First-principles data

2H-WSSe, 2D slab, layer count 2 by HSE06 hybrid DFT (remark: doubtful) -> VBM depth below vacuum 4.64 eV
monoclinic Pb₃ZrTi₂O₉ (space group Pm, No. 6) by MACE-MPA-0+D3(BJ) (machine-learned potential) -> average volume per atom 13.6 Å³ per atom